First-principles data

With PBEsol, we obtain for wurtzite Al0.83Sc0.17N with Ga on 33.3% of the cation sites (stress-free, one quasi-random Al24Ga16Sc8N48 cell, uniform polarization reversal through the layered hexagonal structure) a spontaneous polarization P<sub>s</sub> (half the switched charge along c) of 125.4 μC/cm2.